Simulation summary

HfPt6Cu5 (space group Cmmm); r2SCAN meta-GGA; average Bader charge of Hf 1.95 e; average Bader charge of Pt -0.60 e; average Bader charge of Cu 0.33 e
W4SiB (space group P4/mcc); r2SCAN meta-GGA; average Bader charge of W 0.43 e; average Bader charge of Si -0.66 e; average Bader charge of B -1.06 e
AgRu$_3$Y$_4$ (space group P4/mmm); r2SCAN meta-GGA; average Bader charge of Y 1.52 e; average Bader charge of Ru -1.67 e; average Bader charge of Ag -1.09 e
Nb2Ir2GaBi (space group I-42d); r2SCAN meta-GGA; average Bader charge of Nb 1.40 e; average Bader charge of Ir -1.62 e; average Bader charge of Ga 0.37 e; average Bader charge of Bi 0.07 e
CuCa$_5$O$_6$ (space group C2/m); r2SCAN+U; average Bader charge of Ca 1.52 e; average Bader charge of Cu 1.10 e; average Bader charge of O -1.45 e
NiFe$_2$Mo (space group I$\bar{4}$m2); r2SCAN meta-GGA; average Bader charge of Mo 0.45 e; average Bader charge of Fe 0.03 e; average Bader charge of Ni -0.50 e
RhMoV$_6$ (space group Cmmm); r2SCAN meta-GGA; average Bader charge of V 0.44 e; average Bader charge of Mo -0.84 e; average Bader charge of Rh -1.78 e
Ti$_4$Na$_2$O$_9$ (space group C2/m); r2SCAN meta-GGA; average Bader charge of Na 0.90 e; average Bader charge of Ti 2.30 e; average Bader charge of O -1.22 e
Ru3Rh (space group P63/mmc); r2SCAN meta-GGA; average Bader charge of Ru 0.07 e; average Bader charge of Rh -0.22 e
SrPd4In2Ga (space group R-3m); r2SCAN meta-GGA; average Bader charge of Sr 1.41 e; average Bader charge of Pd -0.72 e; average Bader charge of In 0.44 e; average Bader charge of Ga 0.57 e
La2MnRh3Sn4 (space group P-4m2); r2SCAN meta-GGA; average Bader charge of La 1.58 e; average Bader charge of Mn 0.44 e; average Bader charge of Rh -1.11 e; average Bader charge of Sn -0.06 e
Ca(NH$_2$SO$_3$)$_2$·4H$_2$O (space group C2/c); r2SCAN+rVV10; average Bader charge of Ca 1.70 e; average Bader charge of N -1.47 e; average Bader charge of H 0.58 e; average Bader charge of S 3.94 e; average Bader charge of O -1.36 e
C$_{16}$H$_{14}$N$_2$O$_3$S$_2$ (space group P$\bar{1}$); r2SCAN+rVV10; average Bader charge of C 0.14 e; average Bader charge of H 0.07 e; average Bader charge of O -1.32 e; average Bader charge of N -1.29 e; average Bader charge of S 1.66 e
Cr$_2$NaK$_3$Br$_9$ (space group P$\bar{3}$m1); r2SCAN+U+rVV10; average Bader charge of K 0.89 e; average Bader charge of Na 0.86 e; average Bader charge of Cr 1.41 e; average Bader charge of Br -0.71 e
PuBa$_2$SbO$_6$ (space group C2/m); r2SCAN+U; average Bader charge of Ba 1.58 e; average Bader charge of Pu 2.08 e; average Bader charge of Sb 3.02 e; average Bader charge of O -1.38 e
PdIrY$_2$C (space group P4/mmm); r2SCAN meta-GGA; average Bader charge of Y 1.79 e; average Bader charge of Ir -0.75 e; average Bader charge of Pd -1.38 e; average Bader charge of C -1.44 e